Calculations on rhombohedral InGeSb2 in R-3m (at the lattice parameters of InSnSb2) with r2SCAN yield a lowest zone-center optical phonon frequency (negative if imaginary) of 38.90 cm-1.